| crystal | system | theory | remark | result |
|---|---|---|---|---|
| otherwise H-covered Si(001)-2×1 with rebonded SB steps | reaction CH3* + H* → CH4(g) (recombinative desorption) at the two atoms of the upper terrace's last dimer (Si-CH3 and Ge-H), 4.73 nm² cell | transition-state theory on r2SCAN+rVV10 | this method missed its lab check on barriers | base-10 logarithm of the barrier-crossing rate constant in s⁻¹ at 400 °C -4.9; base-10 logarithm of the barrier-crossing rate constant in s⁻¹ at 600 °C -0.6; base-10 logarithm of the barrier-crossing rate constant in s⁻¹ at 800 °C 2.0; base-10 logarithm of the barrier-crossing rate constant in s⁻¹ at 1000 °C 3.9 |
| otherwise clean Si(001)-2×1 | reaction BCl* → B* + Cl* (decomposition of an adsorbed fragment; the group's Cl moves to a surface Si atom that is bonded to its site) bridging neighbouring atoms of two dimers in one row (Si and Si), 2.36 nm² cell | transition-state theory on RPBE//r2SCAN+rVV10 | r2SCAN+rVV10 missed its lab check on barriers; a state with two lone dangling bonds may have a lower, spin-polarized form; the surface rearranged as it relaxed | base-10 logarithm of the barrier-crossing rate constant in s⁻¹ at 400 °C 4.9; base-10 logarithm of the barrier-crossing rate constant in s⁻¹ at 600 °C 6.8; base-10 logarithm of the barrier-crossing rate constant in s⁻¹ at 800 °C 7.9; base-10 logarithm of the barrier-crossing rate constant in s⁻¹ at 1000 °C 8.7 |
| hydroxylated α-cristobalite SiO2(101) with 4.9 single silanols per nm² | reaction O-H* + Si(nPr)Cl3 → O-SiCl3* + C3H8 (first ligand exchange), 1.63 nm² cell | transition-state theory on HSE06-D3(BJ)//r2SCAN+rVV10 | r2SCAN+rVV10 missed its lab check on barriers | log10(k/s⁻¹) from the adsorbed state at 300 °C -5.0; log10(k/s⁻¹) from the adsorbed state at 400 °C -2.6 |